Simulation summary

Hf1 In2 O7 Si1 (#8) by PBEsol => enthalpy of formation -2.46 eV per atom
BaNbRhAs2 (I-4m2), (100) surface, 10.2 Å film by PBEsol => near-Fermi-level density of states (DOS, window half-width ≈ 0.2 eV) 0.589 states/eV per atom